tetragonal SrTiO3 (I4/mcm), Cr on Ti's site, charge 0, spin 1, about C1 symmetry, nucleus: O with 1 Cr at 1.81 Å, 1 Ti at 2.12 Å and 2 Sr at 2.63 to 2.67 Å, 1.81 Å from the atom with the most spin | HSE06 (remark: some of the distortion may be the host's own) | ¹⁷O A_iso: 2.62 MHz | anisotropic part b of the ¹⁷O hyperfine interaction (A∥ = a_iso + 2b): -6.81 MHz | net unpaired spin inside the atomic Voronoi polyhedron: -0.009 electrons | l = 0 projected spin population in the atom's PAW sphere: -0.001 electrons | Np↑ − Np↓ in the atom's PAW sphere: -0.020 electrons
delta-ZnCl₂ (100), ligand transfer Cl* + Zn(C2H5)2 → C2H5* + ZnCl(C2H5), which hands C2H5 to a top Zn atom (originally bonded to 4 Cl), 1.82 nm² cell | rev-vdW-DF2//r2SCAN+rVV10 (remark: r2SCAN+rVV10 missed its lab check on barriers; a lower path may exist; the saddle may be that of another motion) | Ea from the adsorbed state: 0.69 eV | relative energy of the transition state, with the separated reactants as zero: 0.24 eV | reverse activation barrier relative to an intermediate: 0.18 eV | overall activation energy with desorption included, taken as the largest climb from any state to a later one: 0.88 eV
pristine AlN (101̄0) facet, surface N atom (bonded to 3 Al, and to C of the adsorbate; 0.1 Å above the adsorbate-free surface's top heavy atom) beside intact adsorbed W(CO)6, coverage 1.08 per nm² | PBEsol ΔSCF on r2SCAN+rVV10 geometries (remark: its lab check passed, but had no case like this; at best metastable, as a reacted form is lower; a bond of the surface opens) | EB(N 1s) (adsorbate-free surface E_vac = 0, calibrated to one experimental line): 402.71 eV | nitrogen 1s core-electron binding energy shift (ΔCEBE) from the same level in the substrate: 1.36 eV
amorphous In-Ga-O with In:Ga = 3:1, O atom (bonded to 2 In and 1 Ga; 2.61 Å from the defect) at an O vacancy (charge +2; the missing O was bonded to 2 In and 2 Ga; nearest metals Ga at 2.3 Å, In at 2.3 Å, Ga at 2.4 Å, In at 2.6 Å and Ga at 3.4 Å) | HSE06 on r2SCAN geometries (remark: such values missed their lab check; a learned potential made the glass; includes a lasting rearrangement of the glass) | ¹⁷O C_Q: 6.36 MHz